Calculated properties

Task: estimate the SCAN result for GeSi3O8 in P2/m.
Answer: theoretical energy band gap 4.7 eV

Q: What does PBEsol+DMFT give for RuGeO4 in Cmmm (on the lattice of RuWO4)?
A: The largest screened d-shell local moment in the paramagnetic phase is 1.423 μB, the instantaneous d-shell moment (maximum over sites) is 1.962 μB and the quasi-particle mass in units of the bare band mass is 3.347.